Computed values

compound  system  functional  remark  result
Se-site SH substitutional in a freestanding trigonal-prismatic (2H) WSe2 monolayer  -  HSE06  -  most stable charge with Fermi level in mid gap 1 e; highest stable charge 1 e; lowest stable charge 0.00 e
gas-phase reaction Zr(N(CH3)2)4 + SiH3NHSiH3 → Zr(N(SiH3)2)(N(CH3)2)3 + HN(CH3)2  second reactant: a molecular model of an imide bridge; surface modeled: silicon nitride  PBE0-D3(BJ)//ωB97X-D3(BJ)  not checked against measurements  reaction enthalpy at 298 K -34.2 kJ/mol
gaseous C2F5Cl  name: chloropentafluoroethane  CCSD(T)//ωB97X-D3(BJ)  -  vertical ionization energy 12.99 eV; adiabatic ionization energy 12.15 eV
amorphous InGaZnO4  O atom (bonded to 1 In and 2 Ga; 2.70 Å from the defect) at an O vacancy holding two H (charge 0; as two H on metals; the missing O was bonded to 1 In, 1 Ga and 1 Zn; nearest metals Ga at 1.9 Å, Zn at 2.3 Å, In at 2.5 Å, Ga at 2.8 Å and Ga at 3.1 Å)  HSE06 on r2SCAN geometries  such values missed their lab check; a learned potential made the glass; includes a lasting rearrangement of the glass  quadrupole coupling C_Q of ¹⁷O 5.36 MHz
SiHOCH3* → CH3O* + SiH* on HfSi(210) (Si-term., b < c < a)  -  harmonic transition-state theory on r2SCAN+rVV10//rev-vdW-DF2  the same calculation in rev-vdW-DF2 missed its lab check on barriers  log10 of the forward rate constant in s⁻¹ (200 °C) 8.6; log10 of the forward rate constant in s⁻¹ (300 °C) 9.5; log10 of the forward rate constant in s⁻¹ (400 °C) 10.0; log10 of the backward rate constant in s⁻¹ (300 °C, per site at unit coverages) 10.1
the gas-phase dissociative ionization e⁻ + BCl(OH)2 → B(OH)2⁺ + Cl + 2 e⁻  -  r2SCAN-D4//ωB97X-D3(BJ)  not checked against measurements  thermochemical threshold energy at 0 K 12.02 eV
CH2C(O)CH2O* → CH2C(CH2)O* + O* on Cu(111)  -  rev-vdW-DF2  not checked against measurements  reaction energy (each species adsorbed separately) 0.27 eV
amorphous In-Ga-Zn-O (In:Ga:Zn = 5:1:3)  O atom (bonded to 3 In and 1 Zn; 3.91 Å from the defect) at interstitial H (charge -1; as H on metal; nearest metals In at 1.8 Å, Ga at 2.0 Å, Ga at 2.6 Å, Zn at 2.8 Å and In at 3.4 Å)  HSE06 on r2SCAN geometries  such values missed their lab check; a learned potential made the glass; usually not the lowest form at this charge  quadrupole coupling C_Q of ¹⁷O 2.85 MHz
amorphous SiO2 with 4.1 Si-CH3 per nm²  O atom (in a molecule with no bond to the surface; bonded to C and Si; one of 3 alike) of intact adsorbed SiPh(OMe)3, coverage 0.69 per nm²  r2SCAN ΔSCF on r2SCAN+rVV10 geometries  its lab check passed, but had no case like this; one small patch, and a learned potential made the glass  core-level O 1s binding energy (from the vacuum level of the adsorbate-free surface, calibrated to one measured line) 537.02 eV; core-level O 1s binding-energy shift (relative to the substrate's own line) -0.32 eV; initial-state part of the O 1s shift (relative to the substrate's own line) -0.46 eV; final-state (screening) part of the O 1s shift (relative to the substrate's own line) 0.14 eV
HfCl4 adsorbed on hydroxylated bixbyite Y2O3(111), with 3.1 bridging OH per nm²  coverage 0.52 per nm², reacted: split into HfCl3 (on O and Y) and Cl (on Y), 1 Hf-Cl bond opened  r2SCAN+rVV10  not checked against measurements; other products may be lower  reactive adsorption energy from the gas (negative if exothermic) -5.45 eV
Al(C2H5)Cl2(a) → AlCl2(a) + C2H5(a) at the Al-terminated Al3Ti(110) surface  -  rev-vdW-DF2  this method puts whole depositions too far uphill  reaction energy (each species adsorbed separately) 0.33 eV
the aqueous equilibrium [Cu(C3H2O4)(H2O)2]⁻ ⇌ [Cu(C3H2O4)(OH)]²⁻ + H2O + H⁺  ligand, in any protonation state: malonate  r2SCAN-D4/SMD//B3LYP-D4 with no outer waters and a literature proton hydration energy  the same calculation in ωB97M-V/SMD missed its lab check; the method's mean absolute error on like measurements is 4.0 log units  pKa at 25 °C 9.1
reaction Rh(acac)3* → Rh(CH3C(O)CHC(CH2)O)(acac)2* + H* on Rh(111) precovered with 3.8 CO per nm²  1.57 nm² cell, acac: acetylacetonate  rev-vdW-DF2  this method missed its lab check on clean surfaces' barriers; the barrier may be too high, as the path starts above the reactants' lowest state; any barrier to entering the layer is left out  energy of the transition state relative to the gas-phase reactant -2.56 eV
aqueous cleavage of the Si-O bond of Si(CH(CH3)2)(OH)2-OSiH3 (a cluster model of a low-k film or a silane's monolayer) by HF with H3O⁺  microsolvated by 3 additional H2O, c(preassociated etchant) = 1 mol/L, associative path  PBE0-D3(BJ)/SMD//B3LYP-D4  this method missed its lab check; the change with temperature is unreliable  log10 of the Eyring rate per bond in s⁻¹ (80 °C, 1 mol/L of preassociated etchant) 0.5
dissociation of gas-phase WCl(OH)⁺ into W(OH)⁺ and Cl  -  ωB97M-V//ωB97X-D3(BJ)  not checked against measurements  dissociation energy at 0 K 4.70 eV
beta-silicon nitride  point defect Re_Si, total spin moment of 1 μB in the 0 charge state and 0 μB in the -1 charge state  r2SCAN  such barriers missed their lab check, and real ones can be far lower  classical capture barrier from the configuration-coordinate curves (electron capture at charge 0) 0.82 eV; Marcus capture barrier (electron capture at charge 0) 0.78 eV; Marcus capture barrier (hole capture at charge -1) 2.04 eV
amorphous Ta2O5 surface with an OH density of 4.7 nm⁻²  reaction MoCl5 → MoCl4* + Cl* at a full inhibitor layer of acetic acid (bound by AcOH + OH* → C2H3O2* + H2O; 3.9 per nm²), less one molecule per cell,, 1.27 nm² surface unit cell, gas-phase pressure of 10 Pa  transition-state theory on HSE06-D3(BJ)//r2SCAN+rVV10  not checked against measurements; one patch of a glass that a learned potential made; the slab has a lower form; with estimated vibrations  log10 of the rate constant of the reaction from the adsorbed state in s⁻¹ (400 °C) 6.3
Sn(NMe2)4 adsorbed on hydroxylated anatase TiO2(001), with 4.7 terminal OH per nm²  0.78 intact molecules per nm²  r2SCAN+rVV10  not checked against measurements; the real surface's reconstruction is left out  adsorption energy (negative if bound) -1.79 eV
single Zn-for-Al substitution in the surface plane of Al3Sc(111) with mixed Al/Sc termination  -  RPBE on rescaled rev-vdW-DF2 geometries  the same calculation in rev-vdW-DF2 missed its lab check on pure metals  substitution energy (Zn taken from solid Zn, Al returned to solid Al) 0.26 eV; segregation energy (from the like site 4.9 Å deep, negative if this site is favored) 0.11 eV
a regular Si-Si bond near the interface of SiO2 on Si(001)  0.2 Å into the amorphous SiO2 from interface 2, total charge 0, reaction: Si-Si + H2O → Si-OH + H-Si  HSE06  one path at one site in one model; the bonds that change differ from those named; an end point may not be fully relaxed; not checked against measurements  forward barrier 2.37 eV; reverse barrier 1.94 eV; reaction energy (final less initial state) 0.44 eV
a free-standing (112) film of 8 cation layers cut from tetragonal (P42/nmc) HfO2  indexed on a 3.6 × 3.6 × 5.2 Å cell, with 3 NH3 taken up on each face per 36 Å² cell  r2SCAN+rVV10  not checked against measurements; the film left that phase as it relaxed, and what it became depends on the search  mean bond length of NH2 bound to 2 cations (at the surface) 2.28 Å; mean Bader charge of NH2 bound to 2 cations (at the surface) -0.62 e; mean Bader charge of NH3 bound to no cations (at the surface) 0.01 e; mean bond length of NH3 bound to 1 cation (at the surface) 2.32 Å; mean Bader charge of NH3 bound to 1 cation (at the surface) 0.06 e; mean bond length of O bound to 3 cations (at the surface) 2.10 Å
La-doped wurtzite Al0.83Sc0.17N with La on 16.7% of cation sites  zero stress, one Al32Sc8La8N48 SQS supercell, best unconstrained minimum-energy path found for switching 48 f.u.  r2SCAN  not checked against measurements; the path passes a structure below both polar states  switching barrier 14.5 meV per formula unit
bare Mo(110)  tetrakis(dimethylamido)hafnium adsorbed on a full inhibitor layer of acetic acid (bound by AcOH → C2H3O* + O* + ½ H2; 3.9 per nm²), 1.54 nm² cell  transition-state theory on rev-vdW-DF2//r2SCAN+rVV10  not checked against measurements; with estimated vibrations  Arrhenius activation energy of molecular desorption (250 °C) 0.65 eV; log10 of the rate constant of molecular desorption in s⁻¹ (150 °C) 11.3; log10 of the rate constant of molecular desorption in s⁻¹ (250 °C) 12.8
diamond cubic silicon  C_Si–Cl_i complex, ground-state structure at each charge state q  r2SCAN  -  relaxation volume (charge +1, Fermi level at the valence band top) -3.5 Å³; relaxation volume (charge +1, Fermi level at the conduction band bottom) -6.3 Å³; slope of the formation energy with tensile biaxial strain in the (001) plane (charge +1, Fermi level at the valence band top, minimum over orientations) 9 meV/%; slope of the formation energy with tensile biaxial strain in the (001) plane (charge +1, Fermi level at the valence band top, maximum over orientations) 40 meV/%; slope of the formation energy with tensile strain under uniaxial stress along [110] (charge +1, Fermi level at the valence band top, minimum over orientations) -76 meV/%; slope of the formation energy with tensile strain under uniaxial stress along [110] (charge +1, Fermi level at the valence band top, maximum over orientations) 99 meV/%
layered hexagonal ZnO co-doped with 25 cat% Li and 25 cat% Sc, held flat  stress-free, Zn24Li12Sc12O48 SQS supercell, one configuration  r2SCAN+rVV10  -  mean Bader charge of Zn 1.29 e; mean Bader charge of Li 0.90 e; mean Bader charge of Sc 2.02 e; mean Bader charge of O -1.38 e
sapphire (alumina)  point defect Sb_Al, charge state -2  r2SCAN  such values missed their lab check  initial-state O 1s binding-energy shift from the perfect crystal (mean over 3 atoms 2.1 Å from the defect's centre) -0.96 eV; initial-state O 1s binding-energy shift from the perfect crystal (mean over 3 atoms 2.8 Å from the defect's centre) -1.77 eV; initial-state O 1s binding-energy shift from the perfect crystal (mean over 3 atoms 2.9 Å from the defect's centre) -0.68 eV; initial-state O 1s binding-energy shift from the perfect crystal (one atom 4.2 Å from the defect's centre) -0.93 eV
gaseous 2,2,6,6-tetramethyl-3,5-heptanedione (enol) (Hthd)  C atom (bonded to O and 2 C; C-O 1.32 Å, C-C 1.37 to 1.51 Å), molecule in vacuo  PBEsol ΔSCF on r2SCAN+rVV10 geometries  -  core-level C 1s binding energy (from the vacuum level, calibrated to one measured line) 292.22 eV; core-level C 1s binding-energy shift (relative to C bonded to 4 H in gaseous CH4) 1.38 eV
the reaction AlH(CH3)2F* → AlH(CH3)2* + F* on Al-terminated γ-TiAl(110)  -  harmonic transition-state theory on optB88-vdW//rev-vdW-DF2  the same calculation in rev-vdW-DF2 missed its lab check on barriers  log10 of the forward rate constant in s⁻¹ (200 °C) 5.0; log10 of the forward rate constant in s⁻¹ (300 °C) 6.2; log10 of the forward rate constant in s⁻¹ (400 °C) 7.0; log10 of the backward rate constant in s⁻¹ (300 °C, per site at unit coverages) 10.5
t-phase Hf0.5Zr0.5O2 (P42/nmc) with 6.25% Mg (cation-site basis) and 3.12% compensating O vacancies (O-site basis)  coherent with the (001) plane of the polar phase at -2% biaxial strain, in its own most stable orientation, one SQS supercell (Hf15Zr15Mg2O62)  HSE06 on r2SCAN+rVV10 geometries  not checked against measurements; the tetragonal cell is distorted, and is tetragonal only on average  theoretical band gap (counting any defect levels) 5.73 eV
aqueous reaction Si(NH2)2F-NHSiH3 + HF + CH3COOH (Si–N cleavage, silicon nitride cluster model)  microsolvated by 3 additional H2O, c(preassociated etchant) = 1 mol/L, associative path  ωB97M-V/SMD//B3LYP-D4  this method missed its lab check; in ωB97M-V/SMD it lies below a neighboring minimum, so is no barrier from that side  Gibbs energy of the first transition state relative to the separated reactants (Si-F forms, 25 °C) 5.8 kJ/mol; Gibbs energy of the second transition state relative to the separated reactants (H transfer, 25 °C) -53.0 kJ/mol; Gibbs energy of the fourth transition state relative to the separated reactants (H transfer, 25 °C) -84.8 kJ/mol
two-Si-backed N dangling-bond trap near the Si3N4-on-Si(001) interface  3.1 Å into the amorphous Si3N4 from interface 1, total charge 0, reaction: N• + H2 → N-H + H  HISS + transition-state theory with a kT/h prefactor  one path at one site in one model; the products have a lower arrangement; not checked against measurements  log10 of the zero-point-corrected reverse rate per second (at 125 °C) 4.6; log10 of the zero-point-corrected reverse rate per second (at 400 °C) 8.2
cubic diamond (carbon)  point defect Va_C, defect charge -1, electron spin 3/2, local symmetry close to Td  DD-PBE0 on HSE06 geometries  such values missed their lab check; not corrected for spin contamination; values under 150 MHz may be the supercell's  zero-field splitting D (spin-spin part only) 0.00 MHz; size of the zero-field splitting E (spin-spin part only) 0.00 MHz